Calculated properties

Q: What does DFT-PBEsol give for an ordered Sc0.6Al0.4N(100) slab (C2/m) (8.8 Å film)?
A: The conduction band minimum below the vacuum level is 3.07 eV.